DFT results

Q: What does SevenNet-l3i5 (machine-learned potential) give for ZrLu2O5 (Cmcm) (remark: without LO-TO splitting)?
A: The highest zone-center phonon frequency is 699 cm-1.